Computed values

Q: What does LDA give for Zn at the Al position in B2 nickel monoaluminide (space group No. 221) (1 in 16)?
A: The density of electronic states g(E) within roughly 0.4 eV on either side of the Fermi level is 0.412 states/eV per atom.

Q: What does r2SCAN give for Nb at the Ta position in L12 Co3Ta (space group No. 221) (1 in 8)?
A: The density of electronic states g(E) within roughly 0.4 eV on either side of the Fermi level is 0.833 states/eV per atom.

Task: estimate the WC result for Ir at the Pt position (4-fold site) in Pt2LaGeSi (space group No. 129) (25% Ir).
Answer: density of electronic states g(E) within roughly 0.4 eV on either side of the Fermi level 0.498 states/eV per atom

Q: What does PBEsol give for In at the Si position in ordered TiSi0.5Ge0.5 (space group No. 47) (1 in 8)?
A: The density of electronic states g(E) within roughly 0.4 eV on either side of the Fermi level is 0.648 states/eV per atom.

Task: estimate the revTPSS result for Ca at the Y position in L12 yttrium trialuminide (12.5% Ca).
Answer: density of electronic states g(E) within roughly 0.4 eV on either side of the Fermi level 0.318 states/eV per atom

Q: What does PBEsol give for Co at the Cu position (site 1 of 3) in ordered Zr0.5Ti0.5Cu (space group No. 8) (1 in 12)?
A: The density of electronic states g(E) within roughly 0.4 eV on either side of the Fermi level is 1.041 states/eV per atom.

Q: What does WC give for Al10MoNb (space group No. 149)?
A: The density of electronic states g(E) within roughly 0.4 eV on either side of the Fermi level is 0.422 states/eV per atom.

Q: What does PBEsol give for Sb substituting for Ta (site 3 of 3) in TaMoCN (space group P3m1) (16.7% Sb)?
A: The density of electronic states g(E) within roughly 0.4 eV on either side of the Fermi level is 0.360 states/eV per atom.

Task: estimate the revPBE result for Si2CGe (space group No. 156).
Answer: density of electronic states g(E) within roughly 0.4 eV on either side of the Fermi level 0.187 states/eV per atom

Task: estimate the r2SCAN+SOC result for Pb at the Mg position in SnInMg2 (space group No. 65) (25% Pb) (remark: doubtful: the k-mesh, or the interpolation on it, may be too coarse).
Answer: density of electronic states g(E) within roughly 0.4 eV on either side of the Fermi level 0.395 states/eV per atom

Task: estimate the LDA result for Sn at the Bi position (site 2 of 3) in a sheet of In2SbBi (1 in 6) (remark: doubtful).
Answer: density of electronic states g(E) within roughly 0.4 eV on either side of the Fermi level 0.357 states/eV per atom

Q: What does PW91 give for Rh2Ir (space group No. 164) (under -1.6% of biaxial strain in the (0001) plane ({111} on the underlying cubic axes))?
A: The density of electronic states g(E) within roughly 0.4 eV on either side of the Fermi level is 1.232 states/eV per atom.

Q: What does rev-vdW-DF2 give for Sb at the S position (next to 3 W) in WTaS4 (space group No. 187) (25% Sb)?
A: The density of electronic states g(E) within roughly 0.4 eV on either side of the Fermi level is 0.631 states/eV per atom.

Q: What does PBE give for a neutral Se-on-Te antisite defect in PtSeTe (space group No. 156) (27-atom cell) (remark: doubtful)?
A: The density of electronic states g(E) within roughly 0.4 eV on either side of the Fermi level is 0.312 states/eV per atom.

Task: estimate the r2SCAN result for W2ReO9 (space group No. 164).
Answer: density of electronic states g(E) within roughly 0.4 eV on either side of the Fermi level 0.144 states/eV per atom

Q: What does LAK give for V substituting for Hf in HfZrTi2N4 (space group Cmmm) (1 in 4)?
A: The density of electronic states g(E) within roughly 0.4 eV on either side of the Fermi level is 0.416 states/eV per atom, the total spin magnetic moment of the cell is 0.019 μB and the max. atomic spin moment ms is 0.102 μB.

Task: estimate the LDA result for a neutral Ni monovacancy in NiPtCoFe3 (space group No. 156) (36-atom cell).
Answer: density of electronic states g(E) within roughly 0.4 eV on either side of the Fermi level 1.037 states/eV per atom, spin polarisation of the electronic states near the Fermi level -9.37 %, total spin magnetic moment of the cell 58.11 μB and max. atomic spin moment ms 2.626 μB

Task: estimate the PBE result for Pb at the Zr position (next to 6 N) in Zr2HfCN2 (space group No. 156) (1 in 8).
Answer: density of electronic states g(E) within roughly 0.4 eV on either side of the Fermi level 0.226 states/eV per atom

Q: What does PBEsol give for Mn2NiAuSb2 (space group R3m)?
A: The density of electronic states g(E) within roughly 0.4 eV on either side of the Fermi level is 0.318 states/eV per atom, the spin polarisation of the electronic states near the Fermi level is 14.07 % and the max. atomic spin moment ms is 3.866 μB.

Q: What does PBEsol give for a neutral C monovacancy in NbTaCN (space group No. 25) (32-atom cell)?
A: The density of electronic states g(E) within roughly 0.4 eV on either side of the Fermi level is 0.458 states/eV per atom.

Task: estimate the PBE+D3(BJ) result for Cl substituting for S (site 4 of 7) in W2V2S7Se (space group Pm) (14.3% Cl) (remark: doubtful).
Answer: density of electronic states g(E) within roughly 0.4 eV on either side of the Fermi level 0.264 states/eV per atom

Task: estimate the PBEsol result for B at the C position in stage-1 LiC6 (2.78% B).
Answer: density of electronic states g(E) within roughly 0.4 eV on either side of the Fermi level 0.158 states/eV per atom

Q: What does r2SCAN give for a neutral C monovacancy (site 3 of 4) in ordered Ge0.5Si2Sn0.5C2 (space group No. 156) (30-atom cell)?
A: The density of electronic states g(E) within roughly 0.4 eV on either side of the Fermi level is 0.104 states/eV per atom.

Task: estimate the PBE result for Fe at the Ni position (site 1 of 3) in Ni5Pt2 (space group No. 166) (5% Fe).
Answer: density of electronic states g(E) within roughly 0.4 eV on either side of the Fermi level 1.318 states/eV per atom, spin polarisation of the electronic states near the Fermi level -65.44 %, total spin magnetic moment of the cell 17.95 μB and max. atomic spin moment ms 3.055 μB

Q: What does LDA give for PtSnTe4 (space group No. 10)?
A: The density of electronic states g(E) within roughly 0.4 eV on either side of the Fermi level is 0.409 states/eV per atom.

Q: What does PBEsol give for N at the C position (next to 3 Si and 1 Ta) in TaSiC2 (space group No. 186) (1 in 16)?
A: The density of electronic states g(E) within roughly 0.4 eV on either side of the Fermi level is 0.392 states/eV per atom.

Q: What does AM05 give for Sn2Ge2C (space group No. 8) (remark: doubtful)?
A: The density of electronic states g(E) within roughly 0.4 eV on either side of the Fermi level is 0.147 states/eV per atom.

Q: What does PW91 give for GeCSi10 (space group No. 8)?
A: The density of electronic states g(E) within roughly 0.4 eV on either side of the Fermi level is 0.070 states/eV per atom.

Q: What does PBEsol give for Ni2SbTe2 (space group P63/mmc)?
A: The density of electronic states g(E) within roughly 0.4 eV on either side of the Fermi level is 0.558 states/eV per atom.

Task: estimate the rVV10 result for Fe at the Nb position in MoNbSe4 (space group No. 51) (25% Fe).
Answer: density of electronic states g(E) within roughly 0.4 eV on either side of the Fermi level 0.440 states/eV per atom, spin polarisation of the electronic states near the Fermi level 11.04 %, total spin magnetic moment of the cell 0.651 μB and max. atomic spin moment ms 0.754 μB

Q: What does LAK give for Ag at the Sn position in SnSb2S2Te2 (space group No. 166) (25% Ag)?
A: The density of electronic states g(E) within roughly 0.4 eV on either side of the Fermi level is 0.296 states/eV per atom.

Q: What does PBE+D4 give for the neutral N interstitial in rhombohedral antimony (space group No. 166) (32-atom cell)?
A: The density of electronic states g(E) within roughly 0.4 eV on either side of the Fermi level is 0.263 states/eV per atom.